Computed values

| compound | space group | system | functional | result |
|---|---|---|---|---|
| AuCu2Zn | Pmm2 | In substituting for Zn, 1 in 8 | GGA-PBEsol | electronic DOS in a window of about ±0.4 eV centered on the Fermi energy 0.292 states/eV per atom |
| PtSbSe | P3m1 | (11-20) surface, 7.8 Å film | r2SCAN+SOC | work function 4.71 eV |
| Rb2TeSe2 | Cmc21 | - | GGA-PBEsol | V/N 33.2 Å^3/atom |
| ordered In0.25Ga0.75Te0.5Se0.5 | Cm | - | HSE06+D3 | theoretical bandgap energy 0.97 eV |